DFT-HSE06 predicts that trigonal Sc2O2Se (space group P-3m1) has a calculated E_g of 2.10 eV.
r2SCAN+rVV10 predicts that In5Bi2Te (space group I4/mcm) has a volume per atom of 28.5 Å^3/atom.
DFT-HSE06 predicts that ZnTa2O6 (space group P42/mnm) (temperature: 300) has a lattice part of the thermal conductivity parallel to c at 300 K (Boltzmann transport theory, HSE06 hybrid DFT) of 3.79 W/m·K.
DFT-r2SCAN predicts that Cr2C (space group Pnnm) has a modulus of rigidity of 107 GPa and a Young's modulus (Y) of 250 GPa.